Computed values

We ran r2SCAN meta-GGA on WAlS4 in C2/m (remark: doubtful: the gap is so narrow that the bands may be crossed or inverted) and found that its theoretical band gap is 0.13 eV.
We ran HSE06 hybrid DFT on PbGe2 in Imm2 and found that its theoretical band gap is 0.00 eV.
When ordered HfTe0.25Se0.75 in C2, no. 5 is calculated with N12-SX, the theoretical band gap is 0.00 eV.
When stannite Cu2ZnGeS4 in I-42m is calculated with SG4, the theoretical band gap is 0.49 eV. Measurements on Cu2ZnGeS4 (I-42m) find a band gap of 2.25 eV (stannite, 300 K, direct).
We ran HSE06 hybrid DFT on K2ThSnSe4 in P2/m, no. 10 and found that its theoretical band gap is 1.78 eV.
We ran PBE0 on BSi2As in I-42d (-0.75% biaxial strain in the (001) plane) (remark: doubtful) and found that its theoretical band gap is 1.26 eV.
We ran DD-RSH-CAM on CdIn2SiO6 in R3, no. 146 and found that its theoretical band gap is 4.33 eV.
When ordered Hf0.5Ti0.5Nb3 in Cmmm, no. 65 is calculated with DFT-LDA, the theoretical band gap is 0.00 eV.